DFT results

When NiCoSi (Pnma, No. 62) is calculated with r2SCAN, the density ρ is 7.68 g/cc, the E_compound − E_competing phases is 16 meV per atom, the cohesive energy is 5.09 eV per atom and the N(E_F) is 0.43 per eV per atom. We ran r2SCAN on TaZrLaO₆ (Pna2₁, No. 33) and found that its density ρ is 6.94 g/cc, its E_compound − E_competing phases is 6 meV per atom and its cohesive energy is 7.44 eV per atom. We ran r²SCAN+U on Rh₂Ni₁₂O₁₅ (C2/m, No. 12) and found that its density ρ is 6.90 g/cc and its E_compound − E_competing phases is 47 meV per atom. When HgCu₂SiTe₃S (Cm, No. 8) is calculated with r²SCAN+rVV10, the density ρ is 6.34 g/cc, the E_compound − E_competing phases is 45 meV per atom and the cohesive energy is 3.25 eV per atom. We ran r2SCAN on AuSc₁₅O₄₀Se₈ (P1, No. 1) and found that its density ρ is 4.11 g/cc, its E_compound − E_competing phases is 12 meV per atom and its cohesive energy is 5.68 eV per atom. When W₃HfCl₁₀ (Pnnm, No. 58) is calculated with r²SCAN+rVV10, the density ρ is 3.81 g/cc, the E_compound − E_competing phases is 29 meV per atom and the cohesive energy is 4.55 eV per atom. We ran r²SCAN+rVV10 on ordered Ga₀.₂₅Al₀.₇₅P (P2₁/c, No. 14) and found that its density ρ is 2.75 g/cc, its E_compound − E_competing phases is 51 meV per atom and its cohesive energy is 4.19 eV per atom. When NaHoP4O12 (P21/c) is calculated with r2SCAN, the density ρ is 3.73 g/cc and the E_compound − E_competing phases is -15 meV per atom. When Mo₃InKO₈ (P6₃mc, No. 186) is calculated with r2SCAN, the density ρ is 4.53 g/cc, the E_compound − E_competing phases is 215 meV per atom and the cohesive energy is 5.16 eV per atom. When Fe2TiSi (Fm-3m) is calculated with r²SCAN+rVV10, the density ρ is 6.97 g/cc, the E_compound − E_competing phases is -50 meV per atom and the cohesive energy is 5.45 eV per atom. When Cd₂BaO₃ (Immm, No. 71) is calculated with r2SCAN, the density ρ is 7.08 g/cc, the E_compound − E_competing phases is 20 meV per atom and the cohesive energy is 3.88 eV per atom. We ran r²SCAN+rVV10 on Ga₁₅AgO₁₆F₁₆ (P2, No. 3) and found that its density ρ is 5.56 g/cc, its E_compound − E_competing phases is 51 meV per atom and its cohesive energy is 4.57 eV per atom.